DFT results

Q: What does HSE06 give for GeHgTe₄Zn (C2) (remark: doubtful: it includes the strain energy of another functional's geometry)?
A: The alloy formation enthalpy from the I4̄ parent compounds Hg₂GeTe₄ and Zn₂GeTe₄ is 11.81 meV per atom.